When BiRhSbO6 (P-31c) is calculated with r2SCAN, the absolute value of the spin moment μ_S at the Rh site (SOC included) is 0.34 Bohr magnetons and the total spin moment M_spin with spin–orbit coupling (SOC) is 0.76 μB per formula unit.